Computed values

crystal	case	functional	remark	initial-state O 1s binding-energy shift (relative to its element's mean in the defect-free film) [eV]	initial-state O 1s binding-energy shift (relative to the same atom without the defect) [eV]
amorphous Ga$_{2}$O$_{3}$	O atom (bonded to 3 Ga; 2.29 Å from the defect) at an O vacancy holding one H (charge +1; as H on metal; the missing O was bonded to 3 Ga; nearest metals Ga at 1.8 Å, Ga at 1.9 Å, Ga at 2.4 Å, Ga at 3.3 Å and Ga at 3.6 Å)	r2SCAN	not checked against measurements; a learned potential made the glass; without the cell's charged background, about 0.2 eV higher per unit of positive charge; with the core hole its sign may differ	0.60	0.75
amorphous InGaZnO4 of low density (4.75 g/cm³)	O atom (bonded to 2 In and 1 Ga; 3.57 Å from the defect) at an O vacancy holding two H (charge +2; as one H on metal and a hydroxyl; the missing O was bonded to 1 In, 1 Ga and 1 Zn; nearest metals Ga at 1.8 Å, In at 2.1 Å, Zn at 2.6 Å, Ga at 3.1 Å and Zn at 3.8 Å)	r2SCAN	not checked against measurements; a learned potential made the glass; without the cell's charged background, about 0.2 eV higher per unit of positive charge; with the core hole its sign may differ	0.59	0.38
amorphous InZnO_x (In/Zn = 2/1)	O atom (of a hydroxyl; neighbours In at 2.21 Å (which has 6 O), In at 2.28 Å (6 O); H at 0.967 Å; 0.97 Å from the defect) at an O vacancy holding two H (charge +2; as one H on metal and a hydroxyl; the missing O was bonded to 2 In and 2 Zn; nearest metals In at 2.0 Å, Zn at 2.1 Å, In at 2.7 Å, Zn at 3.3 Å and Zn at 3.4 Å)	r2SCAN	not checked against measurements; a learned potential made the glass; without the cell's charged background, about 0.2 eV higher per unit of positive charge; with the core hole its sign may differ	0.73	0.76
amorphous InGaO_x (In/Ga = 1/5)	O atom (bonded to 1 In and 2 Ga; 3.94 Å from the defect) at an O vacancy (charge +2; the missing O was bonded to 1 In and 3 Ga; nearest metals In at 2.0 Å, Ga at 2.2 Å, Ga at 2.4 Å, Ga at 2.8 Å and Ga at 3.3 Å)	r2SCAN	not checked against measurements; a learned potential made the glass; includes a lasting rearrangement of the glass; without the cell's charged background, about 0.2 eV higher per unit of positive charge; with the core hole its sign may differ	0.21	0.23